With ωB97M-V//r²SCAN+rVV10, we obtain for the etch step (*O)2Si(OH)2 + HCl(g) → (*O)2SiCl(OH) + H2O(g) (HCl replacing OH) on amorphous SiO2 surface bearing 4.1 OH per square nanometre (four-coordinate silicon site, initial bond distances to oxygen 1.60, 1.63, 1.64 and 1.64 Å, 1.45 nm² cell) (remark: r2SCAN+rVV10 missed its lab check on barriers; one patch of a glass that a learned potential made; one site of one small amorphous model; the surface is metastable, as it has a lower form) an E(TS) − E(adsorbed state) of 0.79 eV, an E_TS − E_separated reactants of 0.50 eV and a barrier for the reverse step, starting from the adsorbed products of 0.32 eV.